Compound  Space group  Case  Method  Remark  Result
gaseous Pt(PMe3)⁻  -  doublet, anion of: (trimethylphosphine)platinum  ωB97X-D3(BJ)  more diffuse functions might bind the anion more  ZPE 3.110 eV
O2 as a molecular interstitial in an amorphous InGaZnO4 matrix  -  at a site beside a void where it rests at charge 0 as a triplet O2 molecule, with O bonded to Zn at 2.47 Å, and O bonded to In at 2.52 Å, In at 2.59 Å, Fermi level at the conduction band minimum, against O2 gas  DFT-HSE06  a learned potential made the glass; not checked against measurements, and a related check on crystals missed; without dispersion; one site in one model  charged-state formation energy (q = 0) 1.35 eV; charged-state formation energy (q = -1) 0.42 eV; charged-state formation energy (q = -2) -0.22 eV
amorphous In-Ga-Zn-O (In:Ga:Zn = 3:1:2)  -  In atom (neighbours O at 2.15, 2.16, 2.20, 2.26 and 2.27 Å; H at 1.78 Å; nearest metal Ga at 3.13 Å; 1.78 Å from the defect) at interstitial H (charge -1; as H on metal; nearest metals In at 1.8 Å, Zn at 1.8 Å, In at 2.8 Å, Zn at 2.8 Å and Zn at 3.0 Å)  HSE06 on r²SCAN geometries  such values missed their lab check, which had only other elements; a learned potential made the glass; usually not the lowest form at this charge; includes a lasting rearrangement of the glass  quadrupole coupling constant C_Q of ¹¹⁵In -280 MHz; electric field gradient asymmetry parameter 0.47
hole-induced peroxide defect (self-trapped holes, net charge +2) in amorphous In-Ga-Zn oxide of atomic ratio In:Ga:Zn = 5:1:6  -  Fermi level at the conduction band minimum, against the perfect film  DD-PBE0  a learned potential made the glass; not checked against measurements, and a related check on crystals missed  standard deviation over sites at the top of the valence band of the formation energy (charge +2) 0.25 eV
reaction IrCl* → Ir* + Cl* on Ir(111) precovered with 7.8 CO per nm²  -  periodic surface cell of 1.03 square nanometres  harmonic transition-state theory on rev-vdW-DF2  this method missed its lab check on clean surfaces' barriers; the layer rearranges into a higher form than its reference, and a lower one may exist  base-10 logarithm of the forward reaction rate constant in s⁻¹ at 200 °C -2.4; base-10 logarithm of the forward reaction rate constant in s⁻¹ at 300 °C 0.1; base-10 logarithm of the forward reaction rate constant in s⁻¹ at 400 °C 1.9; 300 °C reverse rate constant per site at unit coverages, log10(k/s⁻¹) 7.3
SiH3N(CH3)2* ⟶ SiH2N(CH3)2* + H* at the Si-terminated (011) facet of IrSi (lattice constants b < a < c)  -  -  r²SCAN+rVV10//rev-vdW-DF2  not checked against measurements; a pose with a barely broken bond is lower  ΔE of reaction with adsorbates at infinite separation -1.81 eV
the gas-phase ion-pair formation e⁻ + Sn(CH2SiMe3)Cl3 → Sn(CH2SiMe3)Cl2⁺ + Cl⁻ + e⁻  -  -  B2GP-PLYP-D3(BJ)//ωB97X-D3(BJ)  not checked against measurements  thermodynamic energy threshold E_thr at 0 K 7.52 eV
α-cristobalite SiO2(101) with 4.9 single silanols per nm²  -  surface O atom (bonded to Si, and to Hf of the adsorbate; 0.2 Å above the adsorbate-free surface's top heavy atom) beside reacted Hf(NEt2)4 (turned into C16H41HfN4 (with H from the slab, on O)), coverage 0.61 per nm²  HSE06 ΔSCF on r²SCAN+rVV10 geometries  its lab check passed, but had no case like this; other products may be lower  O 1s binding energy (referenced to the vacuum level of the adsorbate-free surface, calibrated to one measured line) 535.43 eV; O 1s core-level shift with respect to the substrate line -2.52 eV
dissociation step *CH3CH(CH3)NC(CH3)(O)NC(CH3)CH3 → *CH3CH(CH3)NC(CH3)O + *CH3C(CH3)N on the (0001) facet of Co  -  -  RPBE//rev-vdW-DF2  not checked against measurements  ΔE of reaction with adsorbates at infinite separation -1.92 eV
AlN(10-10) passivated with one NH2 group on every outermost Al and one H atom on every outermost N  -  band of the N-H stretch of hydrogen-bonded NH bonded to three Al (one mode per cell) at the reacting site after the step N-H* + SiMe3(NMe2) → N-SiMe3* + HNMe2, slab model with a cell area of 0.9 nm²  r²SCAN+rVV10  the product may have lower forms  ω_harm 3225 cm-1; ν̃_harm with H replaced by ²H 2355 cm-1
amorphous Si3N4 with 4.3 NH2 and 4.3 NH per nm²  -  reaction NH2* + BuNH2 → C4H10N* + NH3 (BuNH2 = butylamine), 1.16 nm² cell, gas at 10 Pa  transition-state theory on optB88-vdW//r²SCAN+rVV10  r2SCAN+rVV10 missed its lab check on sticking probabilities; a higher saddle may lie on the way; its edge-sharing tetrahedra may be unusually reactive; one patch of a glass that a learned potential made; the slab has a lower form; with estimated vibrations  log10 k_fwd (k_fwd in s⁻¹, adsorbed reactant) at 250 °C -3.0
pristine TiN (100) facet  -  Si atom (bonded to 3 H and N; one of 2 alike) of intact adsorbed trisilylamine, adsorbate coverage of 0.86 per nm²  r²SCAN on r²SCAN+rVV10 geometries  at best metastable, as a reacted form is lower  ground-state partial charge on Si from Bader analysis 2.73 e; Si Bader charge (core-hole state, incl. hole charge) 1.85 e; Bader electron gain ΔN of the adsorbate in response to core ionization (overestimates the transferred charge) 0.67
reactant complex of the gas-phase ligand exchange Cu(acac)2 + SiH2Cl2 → Cu(acac)Cl + SiH2ClOC(CH3)(CHC(CH3)(O))  -  doublet; acac: acetylacetonate  r²SCAN-D4//ωB97X-D3(BJ)  not checked against measurements  enthalpy minus the summed enthalpies of the isolated reactants, all at 298 K -23.7 kJ/mol
a-InZnO (In:Zn = 1:5)  -  In atom (bonded to 4 O and 1 H; to 5 O without the defect; 1.98 Å from the defect) at an O vacancy holding one H (charge +1; as H on metal; the missing O was bonded to 1 In and 4 Zn; nearest metals Zn at 1.8 Å, Zn at 2.2 Å, In at 2.2 Å, Zn at 2.6 Å and Zn at 2.7 Å)  DFT-r2SCAN  such values missed their lab check, which had only other elements; a learned potential made the glass  quadrupole coupling constant C_Q of ¹¹⁵In 209 MHz; electric field gradient asymmetry parameter 0.31
interstitial In in amorphous Si2N2O  -  q = +1 e, averaged over the simulation cells  PBEsol on r²SCAN geometries  not checked against measurements; a learned potential made the glass; a lower path may be missing  activation barrier for moving 10 Å from the ground-state site 4.24 eV
Ru  P63/mmc  -  DFT-r2SCAN  -  Fermi-level density of states D(EF) of the bulk crystal 0.771 states/(eV atom)